Computed values

At the r2SCAN+rVV10 level, Y,Ga-codoped polar orthorhombic (Pca2_1) ZrO2 with Y on 6.25% and Ga on 6.25% of the cation sites and compensating vacancies on 3.12% of the O sites (cell and ions relaxed to zero stress, single Zr28Y2Ga2O62 SQS cell, single-domain state, 1 along the long axis, 3 along P measured from the fluorite phase) (remark: functionals disagree widely) shows a piezoelectric tensor component e33 at fixed internal coordinates of 0.56 C/m2 and a piezoelectric tensor component e33, internal-displacement contribution of -2.72 C/m2.

At the optB88-vdW//rev-vdW-DF2 level, the reaction AlI* → Al* + I* on Al-terminated θ-CuAl2(001) (remark: this method puts whole depositions too far uphill) shows a reaction energy E_rxn, non-interacting separate adsorbates of -0.20 eV.

According to PBEsol, an anatase TiO2 supercell of 12 formula units with 2 Ti replaced by La and 1 O vacancy (lowest-energy configuration found, relaxed to zero stress, space group P1, parent anatase axes with a ≤ b, single domain at 0 K and constant strain) (remark: the same calculation in r2SCAN+rVV10 missed its lab check; the anatase cell is partly reconstructed) has a ⟨εs⟩ of 28.7, a static κ along the a axis of 35.3, a zero-frequency dielectric constant for E ∥ b of 28.0 and a c-axis static dielectric constant of 22.9.

According to optB88-vdW//rev-vdW-DF2, the reaction AlCpCl2* → AlCl2* + (Cp)* on Al/Sc-terminated Al3Sc(111) (remark: this method puts whole depositions too far uphill) has a reaction energy E_rxn, non-interacting separate adsorbates of -0.59 eV.

According to HISS + transition-state theory with a kT/h prefactor, V_O defect in the interface region of a-Al2O3 on a-InGa3Zn2O8 (0.4 Å into the amorphous Al2O3 from interface 2, total charge +1, reaction: H in the O vacancy → the vacancy + H on a nearby anion) (remark: one path at one site in one model; the products have a lower arrangement; not checked against measurements) has a log10 of the ZPE-corrected reverse rate constant in s⁻¹ at 125 °C of 10.2 and a log10 of the ZPE-corrected reverse rate constant in s⁻¹ at 400 °C of 11.5.

At the ωB97M(2) with measured sublimation enthalpies and rev-vdW-DF2's formation energy of the solid level, the reaction NbCl5(g) + 11/2 Si2Cl6(g) + H2(g) → NbSi2(s) + 9 SiCl4(g) + 2 HCl(g) (remark: the same calculation in ωB97M-V missed its lab check) shows a ΔHr at 298 K of -2.56 eV.

According to ωB97X-D3(BJ), the gas-phase protolysis MoF5 + HCl → MoClF4 + HF has a d(Mo–Cl) of the new bond in the first product of 2.21 Å, a Mayer bond order (MBO) of the newly formed Mo–Cl bond in the first product of 1.17, a Hirshfeld partial charge on the Mo atom of the first product of 0.98 e, a length of the new hydrogen–fluorine bond in the second reaction product of 0.93 Å and a Mayer bond order of the new H-F bond in the second product of 0.97.

At the LAK on r2SCAN geometries level, a Ga atom (bonded to 5 O; 2.66 Å from the defect) at interstitial H (charge +1; as a hydroxyl; nearest metals Zn at 2.4 Å, In at 2.4 Å, Zn at 2.6 Å, Ga at 2.7 Å and Zn at 2.9 Å) in In-Ga-Zn oxide (amorphous, 2:2:1 metal atomic ratio) (remark: such values missed their lab check; a learned potential made the glass) shows a gallium-71 quadrupolar coupling C_Q of 17.7 MHz.

According to ωB97M-V//ωB97X-D3(BJ), the gas-phase ion-pair formation e⁻ + HfMeF → HfF⁺ + CH3⁻ + e⁻ (remark: not checked against measurements; the spin-orbit correction may lower a closed shell slightly too much; spin-contaminated) has a minimum energy thermochemically required for the reaction at 0 K of 10.01 eV.

According to B2GP-PLYP-D3(BJ)//ωB97X-D3(BJ), the gas-phase dissociative electron attachment e⁻ + AlBr3(NCMe) → AlBr3⁻ + MeCN (NCMe: acetonitrile) (remark: not checked against measurements) has a minimum energy thermochemically required for the reaction at 0 K of -0.28 eV.

According to PBEsol on rescaled r2SCAN geometries (VASP), substitutional Pd solute on the Au site at a coherent (111) twin boundary in Au (gold) (space group Fm-3m) (relative to the bulk site) (remark: not checked against measurements) has a segregation energy in a hexagonally stacked layer 0.0 Å from the fault centre of 0.040 eV and a segregation energy in a cubic-stacked layer 2.4 Å from the fault centre of 0.024 eV.

At the r2SCAN level, an O atom (bonded to 4 Zn; 3.46 Å from the defect) at an O vacancy (charge +2; the missing O was bonded to 1 In and 3 Zn; nearest metals Zn at 1.7 Å, In at 2.0 Å, Zn at 2.6 Å, Zn at 3.1 Å and Zn at 3.2 Å) in amorphous InZnO_x (In/Zn = 1/3) (remark: not checked against measurements; a learned potential made the glass; without the cell's charged background, about 0.2 eV higher per unit of positive charge; with the core hole its sign may differ) shows an O 1s binding energy shift without final-state effects, relative to the O average in the defect-free film of -0.10 eV and an initial-state ΔBE(O 1s) vs. the same atom without the defect of -0.09 eV.

At the PW6B95-D3(BJ)//ωB97X-D3(BJ) level, the gas-phase ligand exchange TiBr4 + Zn(C2H5)2 → Ti(C2H5)Br3 + Zn(C2H5)Br (remark: not checked against measurements) shows a ΔHr(T = 298 K) of -30.8 kJ/mol.

According to r2SCAN+rVV10, a shorted capacitor of polar (Pca21) Hf0.5Zr0.5O2 (001) between Ti-ended TiN(111) electrodes (8 cation planes thick, ordered alloy, rock-salt TiN strained to fit the film, abrupt single-domain model, polarization counted from cubic fluorite, with 1/2 O removed for each outermost cation at its top interface, polarized away from the top interface, at the interface that the polarization points toward) (remark: not checked against measurements; the film became distorted at an interface; the film reconstructed here) has an O(film)–Ti(electrode) contacts per unit interface area of 22.7 per nm², a smallest interatomic separation between film-side O and electrode-side Ti of 2.09 Å, an average O(film)–Ti(electrode) contact distance of 2.18 Å, a Hf(film)–Ti(electrode) contacts per unit interface area of 12.6 per nm², a smallest interatomic separation between film-side Hf and electrode-side Ti of 2.87 Å and an average Hf(film)–Ti(electrode) contact distance of 3.27 Å.

According to r2SCAN, one N atom replacing one O atom in a-InGaZnO4 at a reduced density of 5.53 g/cm³ (charge -1, as a nitride ion, with N bonded to Ga at 1.88 Å, Ga at 1.88 Å, Zn at 1.97 Å, In at 2.22 Å) (remark: a learned potential made the glass) has a highest defect-mode frequency in the harmonic, fixed-host approximation of 707 1/cm and a Bader charge on that N atom of -1.58 e.

At the harmonic transition-state theory on optB88-vdW//rev-vdW-DF2 level, the fragmentation of surface-bound Al(N(CH3)2)3Cl into Al(N(CH3)2)2Cl and N(CH3)2 adsorbates on the (110) face of RhAl with a mixed aluminum–rhodium top layer (remark: the same calculation in rev-vdW-DF2 missed its lab check on barriers; the barrier may be too low, as DFT didn't follow the whole path) shows a log10(kf/s⁻¹) at 200 °C of 4.9, a log10(kf/s⁻¹) at 300 °C of 6.3, a log10(kf/s⁻¹) at 400 °C of 7.2 and a lg(k_rev/s⁻¹) at 300 °C, site-normalised, unit coverages of 1.4.

At the r2SCAN+SOC + Boltzmann transport with a constant relaxation time level, Ru2La5 (space group C2/c) (r2SCAN-optimized geometry with lattice parameters b < c < a) (remark: the same calculation in r2SCAN missed its lab check on Hall coefficients for a constant mean free path) shows a direction-averaged ordinary low-field Hall coefficient RH at 295 K (negative for electrons) of -0.538 ×10⁻¹⁰ m³/C.

According to optB88-vdW//r2SCAN+rVV10, the reaction O-H* + Ta(NMe2)5 → O-Ta(NMe2)4* + HNMe2 (Ta(NMe2)5 = pentakis(dimethylamido)tantalum) on amorphous Al2O3 film surface with an areal OH density of 7.2/nm² (1.11 nm² supercell) (remark: r2SCAN+rVV10 missed its lab check on barriers; one patch of a glass that a learned potential made; other bonds change too; the slab has a lower form) has an ETS relative to the separated reactants of -1.42 eV.

According to r2SCAN+rVV10, the 180° domain wall on (010) in polar orthorhombic (Pca21) ZrO2 (with the tetragonal pattern kept and the polar layers shifted by half a cell, strained across the polar axis by -3% along a and 0% along b) (remark: not checked against measurements) has a DW energy of 236.8 mJ/m², a barrier for rigid one-step wall motion, O staying in its cation tetrahedron of 27.5 mJ/m², a polarization change across the domain wall, O staying in its cation tetrahedron of 115.8 μC/cm2 and an expansion perpendicular to the domain wall of 3 pm.

According to rev-vdW-DF2 on r2SCAN+rVV10 geometries, the reaction Hf-O + H2 → Hf-H + H-O of one molecule with one Hf-O bond in amorphous-phase HfO2 (site selected for a low-lying product state, Hf–O distance 1.91 Å, first shell of 6 O for the attacked Hf and 2 Hf for the leaving O, Hf–O–Hf = 140°) (remark: not checked against measurements; a learned potential made the glass; other bonds change too; the search is unsure in glasses with a metal) has a relative energy ΔE of the reactant complex (free gas + empty glass = 0) of 0.90 eV.

According to rev-vdW-DF2, chlorine transfer from adsorbed TiCl3 to the Si-terminated TiSi(210) surface (b < c < a setting) to form adsorbed TiCl2 (remark: this method missed its lab check) has an activation energy from the adsorbed reactant of 0.63 eV.

At the r2SCAN+rVV10 level, SiHCl3 on AlN(0001) with the top Al atoms 75% NH2- and 25% NH3-covered (molecular adsorption, coverage 1.00 nm⁻²) (remark: not checked against measurements; the slab has an unscreened polarization field) shows a binding energy to the surface (negative if bound) of -0.39 eV.

At the r2SCAN+rVV10 level, antipolar orthorhombic (Pbca) Hf0.5Zr0.5O2 with Al on 6.25% of the cation sites and compensating vacancies on 1.56% of the O sites (clamped to the polar phase's (001) plane at -2% biaxial strain, in its own lowest orientation, one quasi-random Hf15Zr15Al2O63 cell) (remark: not checked against measurements) shows a shortest pseudocubic lattice parameter of 4.919 Å, a pseudocubic lattice parameter bpc, with apc ≤ bpc ≤ cpc of 5.135 Å and a maximum pseudocubic lattice parameter of 5.220 Å.

According to optB88-vdW//rev-vdW-DF2, CH2C adsorbed on Rh(111) (remark: the same calculation in rev-vdW-DF2 missed its lab check) has a formation energy w.r.t. CH4(g) + H2(g) of 1.65 eV.

According to scalar-relativistic MP2, an isolated system of one neutral krypton atom and one neutral molybdenum atom (for the lowest-energy unrestricted determinant found) (remark: unlike r2SCAN's) has a N↑ − N↓ at 1.3 Å separation of 0.00.

According to harmonic transition-state theory on r2SCAN+rVV10//rev-vdW-DF2, the reaction Mo(PhEt)2* → Mo(cyclo[C(CHCH3)CHCHCHCHCH])(PhEt)* + H* on Mo(110) precovered with 4.6 O per nm² (1.75 nm² cell, PhEt: ethylbenzene) (remark: the same calculation in rev-vdW-DF2 missed its lab check on clean surfaces' barriers; any barrier to entering the layer is left out; may be too fast, as any rise to the separated fragments isn't counted) has a log10 of the reactive sticking probability at 300 °C, assuming no blocking by the layer of 0.0.

According to ωB97M-V/C-PCM//B3LYP-D4, the aqueous cleavage of the Si-F bond of Si(SiH3)3-F (a cluster model of silicon after a halogen's etch) by water (helped by F⁻) (3 additional explicit waters, etchant concentration 1 mol/L, direct mechanism with no adduct formation, alternative to the lowest-energy path located) (remark: this method missed its lab check) has a free energy of activation ΔG_act (25 °C, max. rise from reactants or any prior minimum) of 60.8 kJ/mol.

According to r2SCAN, the fcc Ir(111) / D513 Ni2Al3(11-20) junction (listed from the bottom up, matched at 11:2 surface cells, strained by up to 2.6%, each crystal's close-packed rows turned from the last one's by 2°) (remark: an idealized interface) has a net charge per unit area of the bottom Ir from Bader analysis of -8.4 e/nm² and an areal net Bader charge of the upper Ni2Al3 of 8.4 e/nm².

At the r2SCAN+rVV10 level, Pt single atom on pristine GaSe monolayer, free-standing (remark: not checked against measurements; a trap on the path costs more to leave) shows a through-sheet diffusion barrier from where the atom lands of 0.60 eV.

At the PBEsol level, wurtzite AlN with In on 8.33% of the cation sites and Y on 8.33% of the cation sites (stress-free, one quasi-random Al40In4Y4N48 cell) shows a stiffened longitudinal acoustic velocity along c of 9.15 km/s.

At the LC-ωPBE-D3(BJ)/SMD//B3LYP-D4 level, the aqueous cleavage of the Si-N bond of Si(NH2)2F-N(SiH3)2 (a cluster model of silicon nitride) by water (helped by H3PO4) (3 further explicit waters, etchant at 1 mol/L, associative path) (remark: this method missed its lab check) shows a TS4 Gibbs free energy w.r.t. reactants at infinite separation (Si–O bond making, 25 °C) of -31.0 kJ/mol, a ΔG(separated reactants → adduct Int4) at 25 °C of -52.0 kJ/mol, a Gibbs free energy at 25 °C of adduct intermediate Int5 referenced to the infinitely separated reactants of -58.8 kJ/mol, a Gibbs energy of the sixth transition state relative to the separated reactants (H transfer, 25 °C) of -36.7 kJ/mol, a Gibbs free energy change ΔG from the free reactants to the 6th intermediate (adduct) at 25 °C of -56.6 kJ/mol and a Gibbs energy of the seventh transition state relative to the separated reactants (Si-N breaks, 25 °C) of -32.9 kJ/mol.

According to PBE0-D3(BJ)//ωB97X-D3(BJ), the gas-phase dissociative electron attachment e⁻ + MoO(acac) → Mo(acac) + O⁻ (acac: acetylacetonato) (remark: not checked against measurements; a ground state's spin is unsure) has a minimum energy thermochemically required for the reaction at 0 K of 5.65 eV.